Simulation summary

Crystal & Space group & System & Method & Result \\
\hline
rock-salt ScN & Fm-3m & +1.5% uniaxial strain along [001], other dimensions held & PET-MAD-S 1.6 (machine-learned potential) & strain energy 2.951 meV per atom; σ$_{uniaxial}$ (tensile > 0) 5.599 GPa \\
Ba3HfTi2O9 & Amm2 & -1% uniaxial strain along [001] & MACE-MPA-0 (machine-learned potential) & strain energy 0.731 meV per atom; σ$_{uniaxial}$ (tensile > 0) -1.739 GPa \\
monoclinic Al-W-Mo compound AlW$_3$Mo$_4$ & P2, No. 3 & sheared by +2.4% between the [010] and [100] axes & PET-MAD-S 1.6 (machine-learned potential) & strain energy 2.790 meV per atom; shear stress τ 2.417 GPa \\
4H-ZnS & P6$_3$mc, No. 186 & sheared by +3% between the [11-20] and [1-100] axes & Stillinger-Weber (force field) & strain energy 1.278 meV per atom; shear stress τ 0.744 GPa \\